Relaxed structures from a DFT study of Sc on Al's site in Al4Sb3As (P-43m)

They can include metastable forms and reference structures, such as a clean host or a free molecule. Learned potentials proposed many of the starting structures, and made any amorphous part.

A periodic cell (Al23As6Sb18Sc), relaxed in r2SCAN+rVV10:
48
Lattice="-6.0351 -6.0351 6.0351 -6.0351 6.0351 6.0351 -6.0351 0 -12.0703" pbc="T T T"
Al -10.607 -1.427 -7.484
Al -7.484 1.477 -7.489
As -6.022 0.033 -6.055
Sb -8.982 -2.93 -6.036
As -12.064 0.007 -6.032
Sb -9.056 3.027 -6.027
Sc -10.692 -4.684 -4.67
Al -13.511 -1.428 -4.571
Al -7.437 -1.391 -4.575
Al -10.618 1.452 -4.585
Al -4.586 1.463 -4.609
Sb -3.049 -0.008 -3.057
Sb -6.031 -3.007 -3.011
Sb -12.054 -2.933 -2.952
Sb -15.087 0.008 -2.992
Sb -9.042 0.02 -3.011
Sb -12.064 3.027 -3.028
Al -10.597 -1.393 -1.397
Al -4.585 -1.449 -1.45
Al -13.501 1.473 -1.439
Al -7.476 1.462 -1.446
Al -10.617 4.584 -1.437
Sb -9.032 -2.999 0.015
As -12.069 0.028 0.031
As -6.033 -0.005 -0.014
Sb -9.059 3.008 0.01
Al -4.58 1.429 1.416
Al -7.488 4.579 1.444
Al -13.502 -1.448 1.463
Al -7.466 -1.437 1.462
Al -10.616 1.455 1.474
Sb -12.05 -3.019 3.022
Sb -6.027 -3.014 3.032
Sb -9.046 0 3.029
Sb -3.007 0.012 3.001
Sb -6.044 2.971 2.972
Sb -15.009 -0.015 3.104
Al -7.532 -4.599 4.533
Al -4.601 4.525 4.531
Al -10.608 -1.449 4.598
Al -7.478 1.446 4.594
Al -13.472 1.464 4.635
As -6.188 5.877 5.879
Sb -9.035 -3.017 6.041
Sb -9.096 2.974 6.03
As -12.057 -0.015 6.059
Al -10.634 1.427 7.509
Al -7.541 4.529 7.467

A periodic cell (Al23As6Sb18Sc, charge +2), relaxed in r2SCAN+rVV10 with forces of up to 0.13 eV/Å left:
48
Lattice="-6.0351 -6.0351 6.0351 -6.0351 6.0351 6.0351 -6.0351 0 -12.0703" pbc="T T T"
Sb -8.987 -0.007 -9.014
Al -7.412 1.499 -7.498
Sb -8.827 -2.884 -6.056
Sb -8.959 3.127 -6.073
As -11.971 0.003 -6.035
As -6.035 0.09 -5.992
Sc -10.405 -4.944 -4.898
Al -10.534 1.483 -4.668
Al -13.443 -1.421 -4.624
Al -4.583 1.489 -4.598
Al -7.374 -1.321 -4.541
Sb -12.018 -3.153 -3.223
Sb -3.069 -0.007 -3.079
Sb -11.94 3.087 -3.124
Sb -8.999 0.098 -3.023
Sb -6.102 -2.991 -2.92
Al -10.193 -1.913 -1.921
Al -13.679 1.636 -1.882
Al -4.55 -1.431 -1.42
Al -7.4 1.433 -1.391
Al -10.743 4.512 -1.239
As -5.961 0.015 0.025
Sb -9.012 2.982 0.019
Sb -8.971 -2.982 0.091
As -13.958 0.254 0.09
Al -7.387 -1.381 1.47
Al -4.52 1.426 1.473
Al -7.463 4.583 1.477
Al -13.71 -1.436 1.848
Al -10.211 1.786 1.951
Sb -6.016 -3.037 3.004
Sb -6.009 2.965 2.983
Sb -12.011 -3.013 3.069
Sb -8.962 -0.099 3.16
Sb -15.23 -0.013 3.41
Al -7.55 -4.591 4.491
Al -4.576 -1.457 4.554
Al -7.402 1.458 4.634
Al -10.599 -1.497 4.689
Al -13.491 1.401 4.706
As -6.212 5.893 5.8
As -12.069 -0.047 6.047
Sb -9.046 2.996 6.028
Sb -8.986 -3.045 6.068
Al -10.683 1.461 7.38
Al -7.496 4.585 7.44
Sb -9.146 -0.021 8.848
Al -10.616 -1.452 10.536

A periodic cell (Al23As6Sb18Sc, charge -2), relaxed in r2SCAN+rVV10:
48
Lattice="-6.0351 -6.0351 6.0351 -6.0351 6.0351 6.0351 -6.0351 0 -12.0703" pbc="T T T"
Al -10.587 -1.458 -7.476
Al -7.465 1.492 -7.502
As -6.026 0.021 -6.062
Sb -8.992 -2.959 -6.015
As -12.059 -0.014 -6.021
Sb -9.04 3.034 -6.029
Sc -10.825 -4.771 -4.857
Al -13.492 -1.491 -4.552
Al -7.441 -1.399 -4.584
Al -10.615 1.459 -4.597
Al -4.603 1.454 -4.615
Sb -11.996 -2.996 -2.989
Sb -6.038 -3.004 -3.002
Sb -15.081 -0.02 -2.982
Sb -9.042 0.012 -3.013
Sb -3.046 0.021 -3.05
Sb -12.054 3.03 -3.02
Al -4.57 -1.46 -1.463
Al -10.586 4.64 -1.473
Al -10.622 -1.393 -1.411
Al -7.467 1.447 -1.448
Al -13.509 1.48 -1.435
Sb -9.052 -2.986 0.02
As -12.076 0.031 0.025
As -6.028 -0.025 -0.029
Sb -9.063 3.017 -0.011
Al -4.576 1.414 1.396
Al -13.546 -1.38 1.489
Al -7.474 -1.441 1.456
Al -10.626 1.456 1.466
Al -7.505 4.572 1.457
Sb -12.076 -3.002 3.01
Sb -6.027 -3.016 3.021
Sb -9.054 0.001 3.024
Sb -3 0.013 2.998
Sb -15.072 0.12 3.044
Sb -6.05 2.928 2.953
Al -4.598 4.469 4.517
Al -7.514 -4.557 4.56
Al -10.63 -1.443 4.597
Al -7.469 1.431 4.606
Al -13.487 1.454 4.653
As -6.298 5.74 5.778
Sb -9.055 -3.016 6.027
Sb -9.115 2.928 6.036
As -12.077 -0.023 6.075
Al -10.647 1.396 7.525
Al -7.56 4.481 7.482

A periodic cell (Al23As6Sb18Sc, charge -2, atomic moments summing to 0.6 μB), relaxed in r2SCAN+rVV10:
48
Lattice="-6.0351 -6.0351 6.0351 -6.0351 6.0351 6.0351 -6.0351 0 -12.0703" pbc="T T T"
Sb -9.032 0.023 -9.07
Al -10.569 -1.426 -7.46
Al -7.46 1.5 -7.504
As -6.014 0.038 -6.074
Sb -8.992 -2.952 -5.995
As -12.052 0.007 -6.02
Sb -9.032 3.03 -6.014
Sc -10.82 -4.749 -4.81
Al -7.427 -1.39 -4.595
Al -10.603 1.461 -4.577
Al -4.596 1.467 -4.623
Al -13.488 -1.434 -4.537
Sb -3.059 0.007 -3.064
Sb -12.009 -2.96 -2.971
Sb -6.035 -2.998 -2.999
Sb -15.08 0.012 -2.973
Sb -9.029 0.015 -3.005
Sb -12.047 3.027 -3.01
Al -10.571 4.622 -1.465
Al -4.562 -1.464 -1.444
Al -10.614 -1.387 -1.399
Al -13.504 1.494 -1.41
Al -7.463 1.458 -1.437
Sb -9.033 -2.989 0.014
As -12.073 0.039 0.043
As -6.023 -0.024 -0.016
Sb -9.054 3.008 0.008
Al -4.573 1.421 1.405
Al -13.524 -1.407 1.503
Al -7.461 -1.443 1.467
Al -10.619 1.466 1.48
Al -7.486 4.569 1.463
Sb -12.052 -3.019 3.023
Sb -6.013 -2.999 3.041
Sb -9.045 -0.001 3.031
Sb -15.064 0.083 3.041
Sb -6.026 2.955 2.975
Al -7.541 -4.564 4.532
Al -4.582 4.513 4.547
Al -10.614 -1.448 4.607
Al -7.464 1.434 4.605
Al -13.491 1.45 4.63
As -6.297 5.79 5.78
Sb -9.036 -2.997 6.052
As -12.069 -0.022 6.069
Sb -9.092 2.95 6.055
Al -10.646 1.408 7.522
Al -7.528 4.518 7.493

A periodic cell (Al23As6Sb18Sc, charge -4), relaxed in r2SCAN+rVV10 with forces of up to 0.10 eV/Å left:
48
Lattice="-6.0351 -6.0351 6.0351 -6.0351 6.0351 6.0351 -6.0351 0 -12.0703" pbc="T T T"
Sb -9.031 0.02 -9.066
Al -10.564 -1.439 -7.455
Al -7.462 1.511 -7.508
Al -10.608 4.53 -7.492
As -6.024 0.025 -6.094
Sb -9.014 -2.996 -5.974
As -12.03 -0.001 -6.009
Sb -9.016 3.042 -6.006
Sc -10.881 -4.822 -4.858
Al -7.432 -1.403 -4.604
Al -10.588 1.472 -4.571
Al -4.632 1.467 -4.641
Al -13.484 -1.449 -4.544
Sb -3.079 0.025 -3.083
Sb -11.992 -2.988 -2.996
Sb -6.029 -2.983 -2.988
Sb -15.066 -0.001 -2.967
Sb -9.017 0.02 -3.001
Sb -12.028 3.038 -3.008
Sb -6.024 3.013 -3.009
Al -10.548 4.625 -1.47
Al -4.535 -1.464 -1.431
Al -10.624 -1.381 -1.411
Al -13.491 1.503 -1.413
Al -7.446 1.454 -1.423
Sb -9.053 -2.989 0.013
As -6.022 -0.048 -0.011
As -12.067 0.053 0.046
Sb -9.034 3.014 0.012
Al -4.578 1.41 1.405
Al -7.471 -1.451 1.465
Al -13.519 -1.39 1.515
Al -10.61 1.481 1.485
Al -7.473 4.579 1.485
Sb -6.01 -2.99 3.031
Sb -9.042 -0.004 3.038
Sb -15.074 0.122 3.023
Sb -6.013 2.954 2.992
Al -7.571 -4.518 4.508
Al -10.628 -1.44 4.61
Al -7.448 1.415 4.618
Al -13.49 1.46 4.64
As -6.372 5.785 5.713
Sb -9.058 -2.988 6.055
As -12.068 -0.016 6.077
Sb -9.072 2.939 6.071
Al -10.64 1.395 7.532
Al -7.504 4.536 7.506

A periodic cell (Al23As6Sb18Sc, charge -4, atomic moments summing to 0.7 μB), relaxed in r2SCAN+rVV10 with forces of up to 0.10 eV/Å left:
48
Lattice="-6.0351 -6.0351 6.0351 -6.0351 6.0351 6.0351 -6.0351 0 -12.0703" pbc="T T T"
Sb -9.047 0.022 -9.044
Al -7.465 1.518 -7.506
Al -10.573 -1.455 -7.433
As -6.018 0.039 -6.096
Sb -8.999 -2.991 -5.976
As -12.043 -0.003 -6.015
Sb -9.03 3.036 -6.002
Sc -10.883 -4.824 -4.901
Al -7.418 -1.391 -4.615
Al -10.612 1.468 -4.577
Al -4.616 1.465 -4.635
Al -13.462 -1.467 -4.537
Al -13.531 4.545 -4.538
Sb -3.068 0.027 -3.076
Sb -11.979 -3.005 -2.992
Sb -6.029 -2.988 -2.99
Sb -15.061 0.003 -2.985
Sb -9.031 0.005 -3.024
Sb -12.029 3.031 -2.991
Al -10.559 4.639 -1.464
Al -4.544 -1.456 -1.435
Al -10.624 -1.386 -1.408
Al -13.498 1.491 -1.409
Al -7.47 1.452 -1.446
Sb -9.036 -2.984 0.02
As -12.069 0.035 0.047
As -6.028 -0.015 -0.03
Sb -9.04 3.019 0.016
Al -4.574 1.417 1.402
Al -13.533 -1.38 1.518
Al -7.462 -1.43 1.463
Al -10.611 1.463 1.487
Al -7.475 4.575 1.481
Sb -12.056 -3.01 3.024
Sb -6.009 -2.988 3.034
Sb -9.041 0.004 3.049
Sb -15.086 0.118 3.032
Sb -6.012 2.946 2.983
Al -7.545 -4.528 4.52
Al -10.631 -1.441 4.615
Al -13.484 1.446 4.638
Al -7.455 1.449 4.631
Al -4.562 4.518 4.553
As -6.365 5.741 5.703
Sb -9.043 -2.996 6.05
As -12.068 -0.015 6.081
Sb -9.078 2.958 6.088
Al -10.646 1.412 7.533

A periodic cell (Al23As6Sb18Sc, charge -3, atomic moments summing to 0.4 μB), relaxed in r2SCAN+rVV10:
48
Lattice="-6.0351 -6.0351 6.0351 -6.0351 6.0351 6.0351 -6.0351 0 -12.0703" pbc="T T T"
Al -10.575 -1.448 -7.467
Al -7.465 1.495 -7.512
As -6.024 0.024 -6.08
Sb -9.005 -2.975 -5.998
As -12.056 -0.006 -6.025
Sb -9.031 3.026 -6.019
Sc -10.862 -4.782 -4.867
Al -7.438 -1.4 -4.601
Al -10.61 1.458 -4.59
Al -4.609 1.453 -4.626
Al -13.491 -1.468 -4.546
Sb -3.057 0.018 -3.061
Sb -12 -2.989 -2.99
Sb -6.041 -2.999 -3.001
Sb -15.087 -0.011 -2.979
Sb -9.036 0.009 -3.012
Sb -12.048 3.023 -3.013
Al -4.56 -1.467 -1.455
Al -10.57 4.634 -1.478
Al -10.627 -1.389 -1.411
Al -7.464 1.446 -1.441
Al -13.513 1.484 -1.422
Sb -9.053 -2.99 0.013
As -12.079 0.036 0.032
As -6.027 -0.037 -0.028
Sb -9.059 3.01 -0.003
Al -4.579 1.413 1.392
Al -13.541 -1.386 1.501
Al -7.472 -1.449 1.455
Al -10.626 1.46 1.473
Al -7.498 4.568 1.464
Sb -12.07 -3.016 3.013
Sb -6.02 -3.008 3.025
Sb -9.053 -0.009 3.024
Sb -3.003 0.015 2.993
Sb -15.087 0.119 3.019
Sb -6.035 2.935 2.963
Al -7.527 -4.549 4.545
Al -4.585 4.482 4.539
Al -10.63 -1.449 4.6
Al -13.5 1.447 4.636
Al -7.467 1.426 4.604
As -6.326 5.742 5.749
Sb -9.051 -3.005 6.037
Sb -9.101 2.931 6.049
As -12.083 -0.027 6.067
Al -10.653 1.394 7.518
Al -7.538 4.496 7.494

A periodic cell (Al23As6Sb18Sc, charge -3, atomic moments summing to 1 μB), relaxed in r2SCAN+rVV10 with forces of up to 0.10 eV/Å left:
48
Lattice="-6.0351 -6.0351 6.0351 -6.0351 6.0351 6.0351 -6.0351 0 -12.0703" pbc="T T T"
Al -10.583 -1.45 -7.45
Al -7.476 1.506 -7.509
As -6.017 0.047 -6.098
Sb -8.993 -2.969 -5.994
As -12.058 -0.011 -6.029
Sb -9.054 3.022 -6.015
Sc -10.839 -4.78 -4.857
Al -7.417 -1.389 -4.62
Al -10.627 1.452 -4.584
Al -4.608 1.47 -4.64
Al -13.484 -1.452 -4.545
Sb -3.074 -0.001 -3.089
Sb -12.01 -2.986 -2.983
Sb -6.04 -3.001 -3.004
Sb -15.079 0.006 -2.992
Sb -9.041 -0.001 -3.031
Sb -12.051 3.016 -3.009
Al -7.484 1.451 -1.459
Al -10.589 4.617 -1.475
Al -4.563 -1.464 -1.444
Al -10.623 -1.399 -1.409
Al -13.507 1.481 -1.413
Sb -9.026 -3 0.001
As -12.08 0.021 0.04
As -6.041 -0.02 -0.034
Sb -9.061 3.006 -0.001
Al -4.581 1.408 1.394
Al -13.538 -1.415 1.499
Al -7.465 -1.439 1.46
Al -10.624 1.457 1.474
Al -7.488 4.556 1.457
Sb -12.06 -3.024 3.014
Sb -6.022 -3 3.037
Sb -9.054 -0.006 3.034
Sb -3.017 0.014 3.011
Sb -15.077 0.072 3.039
Sb -6.031 2.942 2.971
Al -7.553 -4.575 4.508
Al -4.587 4.517 4.535
Al -10.631 -1.458 4.601
Al -13.483 1.429 4.618
Al -7.473 1.433 4.614
As -6.33 5.766 5.75
Sb -9.04 -3.009 6.041
As -12.07 -0.035 6.068
Sb -9.098 2.95 6.067
Al -10.662 1.405 7.521
Al -7.523 4.526 7.509

A periodic cell (Al23As6Sb18Sc, charge -1, atomic moments summing to 0.4 μB), relaxed in r2SCAN+rVV10:
48
Lattice="-6.0351 -6.0351 6.0351 -6.0351 6.0351 6.0351 -6.0351 0 -12.0703" pbc="T T T"
Sb -9.035 0.024 -9.067
Al -10.598 -1.428 -7.481
Al -7.465 1.497 -7.494
As -6.02 0.032 -6.053
Sb -8.977 -2.923 -6.038
As -12.063 0.002 -6.023
Sb -9.043 3.033 -6.027
Sc -10.728 -4.716 -4.758
Al -7.438 -1.388 -4.576
Al -10.612 1.461 -4.59
Al -4.585 1.462 -4.613
Al -13.494 -1.451 -4.545
Sb -3.043 0.001 -3.054
Sb -12.011 -2.963 -2.97
Sb -6.04 -3.001 -3.002
Sb -15.082 0.006 -2.981
Sb -9.046 0.019 -3.006
Sb -12.057 3.03 -3.025
Al -4.579 -1.451 -1.453
Al -10.616 -1.392 -1.395
Al -13.501 1.485 -1.431
Al -7.471 1.455 -1.446
Al -10.601 4.606 -1.447
Sb -9.035 -2.992 0.012
As -12.07 0.039 0.039
As -6.026 -0.013 -0.016
Sb -9.058 3.012 0.005
Al -4.573 1.428 1.409
Al -13.521 -1.417 1.486
Al -7.47 -1.439 1.46
Al -10.621 1.464 1.478
Al -7.487 4.576 1.452
Sb -12.054 -3.014 3.018
Sb -6.027 -3.01 3.034
Sb -9.048 0.002 3.027
Sb -6.041 2.955 2.971
Sb -15.036 0.047 3.09
Al -4.598 4.508 4.531
Al -7.527 -4.584 4.551
Al -10.611 -1.446 4.602
Al -7.471 1.438 4.601
Al -13.473 1.452 4.648
As -6.234 5.826 5.842
Sb -9.034 -3.008 6.043
Sb -9.103 2.956 6.032
As -12.052 -0.021 6.075
Al -10.635 1.417 7.525
Al -7.553 4.513 7.473

A periodic cell (Al23As6Sb18Sc, charge +1, atomic moments summing to 0.4 μB), relaxed in r2SCAN+rVV10 with forces of up to 0.26 eV/Å left:
48
Lattice="-6.0351 -6.0351 6.0351 -6.0351 6.0351 6.0351 -6.0351 0 -12.0703" pbc="T T T"
Sb -9.054 0.038 -9.023
Al -10.628 -1.417 -7.466
Al -7.438 1.494 -7.498
As -12.073 0.043 -6.019
As -6.06 0.053 -5.991
Sb -9.057 3.112 -6.041
Sb -9.123 -2.938 -5.91
Al -13.428 -1.478 -4.554
Al -10.614 1.485 -4.59
Al -4.605 1.491 -4.568
Al -7.483 -1.391 -4.54
Sb -12.049 3.101 -3.06
Sb -11.918 -3.082 -3.047
Sb -6.058 -2.987 -2.987
Sb -9.083 0.047 -2.985
Sb -3.057 0.026 -2.997
Sb -15.082 -0.021 -2.935
Sb -6.036 3.015 -2.924
Al -13.498 1.641 -1.456
Al -7.481 -4.527 -1.379
Al -10.67 -1.409 -1.415
Al -4.604 -1.441 -1.425
Al -7.523 1.458 -1.392
Al -10.661 4.638 -1.408
Sb -9.075 -2.956 0.049
As -6.053 -0.001 0.01
As -12.18 0.052 0.041
Sb -9.115 3.035 0.012
Sc -15.586 0.312 0.287
Al -1.497 -1.423 1.432
Al -4.576 1.425 1.423
Al -7.554 4.619 1.449
Al -7.485 -1.42 1.489
Al -10.671 1.474 1.486
Al -13.514 -1.422 1.627
Sb -6.149 2.919 2.917
Sb -6.034 -2.996 3.043
Sb -9.095 0.006 3.036
Sb -15.203 0.177 3.108
Al -4.776 4.462 4.458
Al -7.505 -4.564 4.573
Al -10.627 -1.418 4.648
Al -7.539 1.442 4.622
As -6.104 5.995 5.969
Sb -9.038 -2.991 6.075
As -12.095 0.016 6.083
Sb -9.091 3.01 6.066
Al -10.639 1.441 7.529

A periodic cell (Al47As12Sb36Sc), relaxed in r2SCAN+rVV10:
96
Lattice="6.0351 12.0703 6.0351 6.0351 6.0351 -12.0703 -6.0351 12.0703 -6.0351" pbc="T T T"
Sb -0.001 15.095 -15.096
Al 1.453 16.658 -13.516
Sb 3.026 9.047 -12.069
Sb 3.015 15.081 -12.073
As 0.002 18.108 -12.073
Sb 3.023 21.133 -12.058
Al 4.586 10.628 -10.614
Al 1.448 13.516 -10.631
Al -1.446 16.659 -10.628
Al 4.582 16.657 -10.63
Al 1.448 19.555 -10.623
Al 4.592 22.7 -10.613
Sb 3.024 6.037 -9.06
Sb 0 9.055 -9.055
Sb 3.006 12.072 -9.056
Sb 0.005 15.084 -9.07
Sb 6.023 15.081 -9.06
Sb 3.021 18.107 -9.057
Sb 6.029 9.122 -8.98
Sb -3.023 12.072 -9.048
Sb 6.041 21.127 -9.049
Sb 3.019 24.146 -9.049
Al 4.583 7.491 -7.477
Al 1.444 10.623 -7.482
Al -1.439 13.526 -7.489
Al 4.579 13.515 -7.484
Al 1.453 16.649 -7.497
Al 7.466 16.65 -7.489
Al 4.589 19.556 -7.486
Al 1.448 22.695 -7.484
Al 7.49 22.692 -7.478
Al 4.591 25.595 -7.484
Al 7.492 10.664 -7.437
As 0.026 18.116 -6.057
Sb 3.017 3.019 -6.036
Sb 3.003 9.049 -6.033
Sb -3.024 9.061 -6.038
As -0.001 12.073 -6.035
As 6.015 12.081 -6.011
Sb 9.005 15.046 -6.049
Sb 3.017 15.089 -6.036
Sb -2.943 15.158 -6.043
As 6.033 18.105 -6.037
Sb 3.028 21.135 -6.039
As 6.037 24.141 -6.04
Sc -4.672 13.447 -4.675
Al 1.441 7.481 -4.589
Al -1.445 10.624 -4.584
Al 4.576 10.614 -4.585
Al 1.448 13.52 -4.588
Al 7.458 13.509 -4.567
Al 10.563 16.601 -4.609
Al -1.401 16.7 -4.58
Al 4.587 16.659 -4.588
Al 1.469 19.544 -4.613
Al 7.482 19.553 -4.589
Al 4.591 22.702 -4.585
Sb -0.012 21.081 -3.067
Sb 0.002 3.012 -3.011
Sb -3.017 6.037 -3.018
Sb 3.015 6.038 -3.032
Sb -0.002 9.047 -3.022
Sb 6.035 9.055 -3.019
Sb -2.957 12.07 -2.958
Sb 3.015 12.071 -3.017
Sb 0.014 15.098 -3.014
Sb 6.032 15.1 -3.008
Sb 3.023 18.11 -3.018
Al 1.457 4.593 -1.451
Al 4.587 7.48 -1.457
Al 1.443 10.622 -1.455
Al -1.45 19.549 -1.451
Al 1.428 22.636 -1.509
Al -1.446 7.481 -1.448
Al -1.416 13.537 -1.417
Al 4.585 13.521 -1.448
Al 1.458 16.665 -1.444
Al 7.487 16.667 -1.446
Al 4.587 19.56 -1.445
As 0.002 6.032 0
Sb 3.011 9.046 -0.014
As 0.007 12.067 0.005
As 6.034 12.07 -0.003
Sb 3.022 15.092 0.004
As 0.001 18.108 0
As 6.032 18.106 0
Al 1.448 7.482 1.447
Al 4.582 10.615 1.429
Al 1.437 13.525 1.435
Al 7.482 13.518 1.446
Al 1.449 19.555 1.447
Al 4.593 16.657 1.454
Sb 3.019 6.035 3.017
Sb 2.979 12.05 2.977
Al 4.532 13.497 4.531
As 5.886 11.917 5.885

A periodic cell (Al23As6Sb18Sc), relaxed in HSE06:
48
Lattice="-6.0351 -6.0351 6.0351 -6.0351 6.0351 6.0351 -6.0351 0 -12.0703" pbc="T T T"
Al -10.603 -1.43 -7.488
Al -7.488 1.479 -7.492
As -6.022 0.033 -6.055
Sb -8.982 -2.929 -6.036
As -12.064 0.007 -6.032
Sb -9.056 3.027 -6.027
Sc -10.688 -4.682 -4.667
Al -13.514 -1.431 -4.567
Al -7.44 -1.394 -4.572
Al -10.614 1.455 -4.582
Al -4.582 1.466 -4.606
Sb -3.049 -0.008 -3.057
Sb -6.03 -3.007 -3.011
Sb -12.054 -2.933 -2.952
Sb -15.087 0.009 -2.992
Sb -9.042 0.02 -3.011
Sb -12.064 3.027 -3.028
Al -4.581 -1.452 -1.454
Al -10.594 -1.396 -1.401
Al -13.504 1.475 -1.442
Al -7.48 1.465 -1.449
Al -10.614 4.581 -1.441
Sb -9.032 -2.999 0.015
As -12.069 0.028 0.031
As -6.033 -0.005 -0.014
Sb -9.059 3.009 0.01
Al -4.576 1.431 1.419
Al -7.492 4.576 1.447
Al -13.506 -1.451 1.466
Al -7.469 -1.44 1.466
Al -10.612 1.458 1.478
Sb -12.05 -3.019 3.022
Sb -6.027 -3.014 3.032
Sb -9.046 0.001 3.029
Sb -3.007 0.013 3.001
Sb -6.044 2.971 2.973
Sb -15.009 -0.015 3.104
Al -7.536 -4.596 4.53
Al -4.598 4.522 4.527
Al -10.604 -1.452 4.594
Al -7.482 1.448 4.59
Al -13.476 1.467 4.632
As -6.188 5.877 5.879
Sb -9.035 -3.016 6.041
Sb -9.096 2.974 6.03
As -12.057 -0.015 6.06
Al -10.63 1.43 7.512
Al -7.544 4.526 7.471

A periodic cell (Al23As6Sb18Sc, charge -1, net moment 1 μB), relaxed in HSE06:
48
Lattice="-6.0351 -6.0351 6.0351 -6.0351 6.0351 6.0351 -6.0351 0 -12.0703" pbc="T T T"
Sb -9.034 0.032 -9.068
Al -10.584 -1.433 -7.478
Al -7.463 1.505 -7.495
As -6.016 0.036 -6.054
Sb -8.978 -2.928 -6.032
As -12.061 -0.003 -6.021
Sb -9.043 3.035 -6.023
Sc -10.75 -4.723 -4.776
Al -7.44 -1.396 -4.582
Al -10.608 1.462 -4.588
Al -4.579 1.467 -4.612
Al -13.494 -1.459 -4.538
Sb -3.042 0.005 -3.051
Sb -12.011 -2.965 -2.972
Sb -6.047 -3.002 -3.001
Sb -15.077 0.01 -2.978
Sb -9.045 0.011 -3.008
Sb -12.05 3.031 -3.025
Al -4.577 -1.456 -1.457
Al -7.476 1.459 -1.451
Al -10.592 4.61 -1.454
Al -10.621 -1.4 -1.401
Al -13.5 1.496 -1.429
Sb -9.035 -2.991 0.006
As -12.073 0.038 0.04
As -6.029 -0.012 -0.017
Sb -9.061 3.009 0.006
Al -4.57 1.433 1.407
Al -13.527 -1.416 1.494
Al -7.473 -1.443 1.462
Al -10.623 1.468 1.482
Al -7.491 4.57 1.457
Sb -12.052 -3.014 3.017
Sb -6.024 -3.004 3.037
Sb -9.048 0.003 3.028
Sb -6.039 2.954 2.972
Sb -15.04 0.058 3.081
Al -4.593 4.507 4.528
Al -7.523 -4.578 4.55
Al -10.61 -1.448 4.602
Al -13.477 1.447 4.646
Al -7.474 1.439 4.603
As -6.243 5.812 5.833
Sb -9.032 -3.006 6.042
Sb -9.102 2.958 6.038
As -12.051 -0.022 6.082
Al -10.633 1.421 7.53
Al -7.552 4.513 7.481

A periodic cell (Al23As6Sb18Sc, charge +2), relaxed in HSE06:
48
Lattice="-6.0351 -6.0351 6.0351 -6.0351 6.0351 6.0351 -6.0351 0 -12.0703" pbc="T T T"
Sb -8.991 -0.003 -9.023
Al -7.417 1.499 -7.504
Sb -8.966 3.131 -6.08
Sb -8.833 -2.882 -6.049
As -11.975 0.002 -6.038
As -6.029 0.092 -5.998
Sc -10.405 -4.928 -4.888
Al -10.532 1.487 -4.67
Al -13.445 -1.432 -4.623
Al -4.573 1.481 -4.589
Al -7.374 -1.323 -4.547
Sb -12.015 -3.158 -3.22
Sb -3.053 -0.009 -3.07
Sb -11.944 3.08 -3.127
Sb -8.99 0.097 -3.031
Sb -6.112 -2.985 -2.917
Al -10.171 -1.929 -1.937
Al -13.696 1.64 -1.88
Al -4.546 -1.438 -1.427
Al -7.401 1.434 -1.393
Al -10.74 4.512 -1.254
As -5.96 0.009 0.022
Sb -9.014 2.987 0.016
Sb -8.971 -2.994 0.091
As -13.972 0.252 0.094
Al -7.389 -1.391 1.471
Al -4.523 1.434 1.47
Al -7.467 4.578 1.477
Al -13.722 -1.45 1.851
Al -10.194 1.811 1.973
Sb -6.015 -3.034 3.005
Sb -6.015 2.967 2.983
Sb -12.012 -3.019 3.067
Sb -8.96 -0.105 3.163
Sb -15.226 -0.009 3.403
Al -7.543 -4.584 4.496
Al -4.572 -1.456 4.547
Al -7.409 1.461 4.631
Al -10.604 -1.498 4.688
Al -13.492 1.404 4.705
As -6.205 5.902 5.815
Sb -9.043 3 6.027
Sb -8.988 -3.043 6.066
As -12.066 -0.04 6.056
Al -10.672 1.469 7.39
Al -7.497 4.582 7.442
Sb -9.147 -0.03 8.856
Al -10.629 -1.458 10.532

A periodic cell (Al23As6Sb18Sc, charge -2, net moment 2 μB), relaxed in HSE06:
48
Lattice="-6.0351 -6.0351 6.0351 -6.0351 6.0351 6.0351 -6.0351 0 -12.0703" pbc="T T T"
Al -10.557 -1.431 -7.461
Al -7.464 1.504 -7.506
As -6.013 0.042 -6.075
Sb -9.01 -2.968 -5.983
As -12.049 0.004 -6.024
Sb -9.035 3.033 -6.009
Sc -10.831 -4.753 -4.785
Al -7.434 -1.403 -4.609
Al -10.6 1.463 -4.576
Al -4.589 1.469 -4.625
Al -13.49 -1.434 -4.536
Sb -3.058 0.004 -3.065
Sb -12.021 -2.95 -2.962
Sb -6.042 -2.999 -3.004
Sb -15.08 0.016 -2.973
Sb -9.025 0.01 -3.013
Sb -12.042 3.024 -3.008
Al -10.568 4.618 -1.465
Al -4.564 -1.47 -1.449
Al -10.61 -1.386 -1.404
Al -13.511 1.501 -1.405
Al -7.471 1.458 -1.438
Sb -9.033 -2.992 0.004
As -12.07 0.041 0.043
As -6.024 -0.025 -0.018
Sb -9.058 3.003 0.013
Al -4.572 1.43 1.401
Al -13.527 -1.406 1.505
Al -7.468 -1.449 1.464
Al -10.616 1.464 1.489
Al -7.489 4.564 1.462
Sb -12.055 -3.022 3.02
Sb -6.011 -2.994 3.042
Sb -9.044 -0.008 3.035
Sb -3 0.034 2.994
Sb -15.062 0.076 3.048
Sb -6.028 2.955 2.974
Al -7.54 -4.563 4.526
Al -4.578 4.508 4.539
Al -10.614 -1.455 4.606
Al -13.49 1.448 4.623
Al -7.468 1.438 4.605
As -6.284 5.797 5.776
Sb -9.029 -2.995 6.051
As -12.066 -0.02 6.072
Sb -9.083 2.963 6.059
Al -10.639 1.418 7.523
Al -7.516 4.53 7.5
